According to r2SCAN+rVV10, brookite-type TiO₂ in which tin replaces 5 of the titanium atoms in 8 formula units (single quasirandom supercell with P1 symmetry at zero stress) (remark: not checked against measurements; the brookite cell's phonons weren't tested) has a mean bond length of Sn of 2.052 Å, an effective coordination number of Sn of 6, a mean bond length of Ti of 1.964 Å and an effective coordination number of Ti of 5.9.
At the r2SCAN+rVV10 level, brookite-type TiO₂ in which tin replaces 4 of the titanium atoms in 8 formula units (single quasirandom supercell with P1 symmetry at zero stress) (remark: not checked against measurements; the brookite cell's phonons weren't tested) shows a mean bond length of Sn of 2.050 Å, an effective coordination number of Sn of 6, a mean bond length of Ti of 1.959 Å and an effective coordination number of Ti of 5.8.
According to r2SCAN+rVV10, Sn-substituted anatase TiO₂ (3 Sn on Ti sites per 8 formula units) (single quasirandom supercell with P2 symmetry at zero stress) (remark: not checked against measurements) has a mean bond length of Sn of 2.043 Å, an effective coordination number of Sn of 6, a mean bond length of Ti of 1.955 Å and an effective coordination number of Ti of 5.9.